Simulation summary

* Sc6Bi2SbTe3 [C2/m]: HSE03 computed energy band gap 0.00 eV
* Ir2Co3Rh [Pmm2]: DFT-LDA computed energy band gap 0.00 eV
* InSeBr [P21/m]: r2SCAN+D3(BJ) computed energy band gap 1.73 eV
* MnFeSe2 [P-4m2], +3% uniaxial strain along [001]: DFT-LDA computed energy band gap 0.00 eV